## MnZnSe2 in P3m1
PET-OMat-S (machine-learned potential) results
formation energy: -0.55 eV per atom

## CuInSSe in Pmm2, -2.25% uniaxial strain along [100]
DFT-PBEsol results
remark: without LO-TO splitting
highest zone-center phonon: 290 cm⁻¹

## TaInO2 in P-6m2, hexagonal
PW91 results
bulk modulus: 104 GPa

## Sr2TiRuO6 in I4/m, tetragonal, (001) in-plane biaxial strain of -0.8%
DFT-PBEsol results
remark: doubtful: the run may have ended in a false, metastable or unconverged electronic or spin state
shortest distance from Sr to its first shell of neighbours: 2.649 Å
longest distance from Sr to its first shell of neighbours: 2.854 Å